DFT results

C₄H₉CdCl₃N₂O [P2₁/c, No. 14] | r2SCAN+rVV10 | elastic constant C11 30.7 GPa | elastic constant C12 14.0 GPa | elastic constant C13 8.1 GPa | elastic constant C22 18.9 GPa | elastic constant C23 8.4 GPa | elastic constant C33 32.2 GPa